First-principles data

Within r²SCAN shifted to the HSE06 gap + SOC, RaPoI (Immm) is found to have a static refractive index n(0) of 2.39, an electronic dielectric constant of 5.70, a RI at 589 nm of 2.26, a long-wavelength Δn of 0.633, a 589 nm birefringence of 0.406 and a direct absorption onset at α = 1 μm⁻¹ of 1.45 eV.

Within r²SCAN shifted to the HSE06 gap, KSrBP2O8 (Cc) is found to have a static refractive index n(0) of 1.56, an electronic dielectric constant of 2.44, a RI at 589 nm of 1.57, a long-wavelength Δn of 0.015, a 589 nm birefringence of 0.015 and an Abbe number of 85.

SrGeO3 (Pm-3m) was studied in r²SCAN shifted to the HSE06 gap, where its static refractive index n(0) equals 1.98, its electronic dielectric constant equals 3.91, its RI at 589 nm equals 2.04, its direct absorption onset at α = 1 μm⁻¹ equals 2.75 eV, its calculated absorption threshold measured from the band-gap energy equals 0.74 eV and its direct absorption onset at α = 10 μm⁻¹ equals 5.68 eV.

LiEuGaF6 (P-31c) was studied in r²SCAN shifted to the HSE06 gap, where its static refractive index n(0) equals 1.46, its electronic dielectric constant equals 2.15, its RI at 589 nm equals 1.48, its long-wavelength Δn equals 0.008, its 589 nm birefringence equals 0.011 and its direct absorption onset at α = 1 μm⁻¹ equals 4.35 eV.

C10H9ClN2O4 (P2_1) was studied in r²SCAN+rVV10 shifted to the HSE06 gap, where its static refractive index n(0) equals 1.76, its electronic dielectric constant equals 3.11, its RI at 589 nm equals 1.82, its long-wavelength Δn equals 0.304, its 589 nm birefringence equals 0.370 and its Abbe number equals 18.

C4H6CuO6 (P2_1/c) was studied in r²SCAN+rVV10 shifted to the HSE06 gap, where its static refractive index n(0) equals 1.62, its electronic dielectric constant equals 2.61, its RI at 589 nm equals 1.63, its long-wavelength Δn equals 0.090, its 589 nm birefringence equals 0.101 and its Abbe number equals 45.

Within r²SCAN shifted to the HSE06 gap, Li3NpV2Se6 (P-1) is found to have a static refractive index n(0) of 2.89, an electronic dielectric constant of 8.33, a RI at 589 nm of 2.92, a long-wavelength Δn of 0.665, a 589 nm birefringence of 0.736 and a direct absorption onset at α = 1 μm⁻¹ of 1.37 eV.

Cs2HoYSe4 (P2/m) was studied in r²SCAN+rVV10 shifted to the HSE06 gap, where its static refractive index n(0) equals 2.28, its electronic dielectric constant equals 5.20, its RI at 589 nm equals 2.42, its long-wavelength Δn equals 0.064, its 589 nm birefringence equals 0.090 and its direct absorption onset at α = 1 μm⁻¹ equals 3.32 eV.